Formula, Symmetry, Case, Method, Cell parameter a [Å], c [Å], Average distance from the dopant site to its 6 nearest neighbors [Å], Relative change in mean atomic volume [%]
Li2HfWO6, R3, "vanadium-for-Hf substitution, 1 in 4", DFT (PBE), 5.181, 13.88, 2.003, -1.366